Calculated properties

scandium platinum tin antimonide Sc$_2$Pt$_2$SnSb (space group No. 115), (110) facet by r²SCAN => vacuum work function 4.2 eV
yttrium palladium silicide YPd$_2$Si (space group No. 62), (101) facet by GGA-PBEsol => vacuum work function 3.2 eV
intermetallic VW (space group No. 74), (015) facet by r²SCAN => vacuum work function 4.1 eV
intermetallic Re$_5$Pd$_2$ (space group No. 166), (0001) facet by r²SCAN => vacuum work function 4.5 eV
magnesium hafnium nitride MgHf$_4$N$_5$ (space group No. 87), (001) facet by r²SCAN => vacuum work function 1.8 eV
lutetium nickel silicide LuNiSi$_2$ (space group No. 63), (111) facet, spin polarization neglected by r²SCAN => vacuum work function 4.0 eV
intermetallic Ca$_3$Pt$_2$ (space group No. 127), (001) facet by r²SCAN => vacuum work function 2.6 eV
intermetallic Mg$_3$In$_4$Ga (space group No. 139), (116) facet by r²SCAN => vacuum work function 3.9 eV